gaseous SbBr2 was studied in PBE0-D3(BJ), where its distance from the central Sb to the ligand Br atom equals 2.489 Å, its IAO atomic charge at the Sb centre equals 0.55 e and its net Bader charge on the Sb center equals 0.92 e.
Within ωB97X-D3(BJ), gaseous SbBr3 (name: antimony tribromide) is found to have a Sb–Br distance (center to ligand) of 2.469 Å, a smallest Br–Sb–Br bond angle of 97 degrees and a largest ∠Br–Sb–Br of 98 degrees.